DFT results

| formula | symmetry | functional | energy of formation [eV/atom] |
|---|---|---|---|
| CaHf2N3 | P63/mmc | r²SCAN+rVV10 | -1.84 |
| Ti2Si3S | Cmcm | DFT-r2SCAN | -0.80 |
| HoSe2 | P4/nmm | DFT-r2SCAN | -1.78 |
| YAl(BO3)2 | R-3 | DFT-r2SCAN | -3.16 |